Computed values

Q: What does DFT-HSE06 give for Ge replacing Si next to Mg replacing Si in β-trisilicon tetranitride (#176)?
A: The binding energy (positive if they attract) (between neutral defects) is 0.11 eV.

Task: estimate the DFT-HSE06 result for Si replacing Hf in monoclinic hafnium dioxide (remark: shallow levels aren't counted).
Answer: highest stable charge 1 e